Within DD-r2SCAN, Mn on Mg's site in MgO [Fm-3m] (in its lowest form at each charge) (remark: not checked against measurements) is found to have a relaxation volume (charge +2, Fermi level at the valence band top) of 0.2 Å³ and a relaxation volume (charge +2, Fermi level at the conduction band bottom) of 20.9 Å³.
Within ωB97M-V//PBE0-D3(BJ), the gas-phase reaction MoOCl4 + HF → MoOFCl3 + HCl (remark: not checked against measurements) is found to have a reaction enthalpy at 298 K of -17.0 kJ/mol, a Gibbs energy of reaction at 298 K and 1 bar of -21 kJ/mol, a Gibbs energy of reaction at 500 K and 1 bar of -24 kJ/mol and a Gibbs energy of reaction at 700 K and 1 bar of -26 kJ/mol.
A Cu-for-Si substitution in Si₂N₂O [Cmc2₁, orthorhombic] (most stable geometry for each charge state) was studied in HSE06 hybrid DFT (remark: the supercell may bias an open shell's anisotropy; not checked against measurements), where its lowest principal value of the elastic dipole (positive if it expands the crystal) (charge -1, Fermi level at the valence band top) equals 3.8 eV, its middle principal value of the elastic dipole (positive if it expands the crystal) (charge -1, Fermi level at the valence band top) equals 6.4 eV and its highest principal value of the elastic dipole (positive if it expands the crystal) (charge -1, Fermi level at the valence band top) equals 13.0 eV.
Within harmonic transition-state theory on rev-vdW-DF2, the reaction Co(CH3NC(CH3)NCH2)* → Co* + CH3NC(CH3)NCH2* on Co/Si-terminated CoSi(100) precovered with 6.8 SiCl per nm² (1.17 nm² cell) (remark: this method missed its lab check on clean surfaces' barriers; the layer rearranges into a higher form than its reference, and a lower one may exist; an adsorbed state may be short-lived; the layer has a lower arrangement that the search missed; the saddle has no imaginary mode on a rigid slab; the layer rearranges into a lower form than its reference) is found to have a log10 of the backward rate constant in s⁻¹ (300 °C, per site at unit coverages) of 7.1.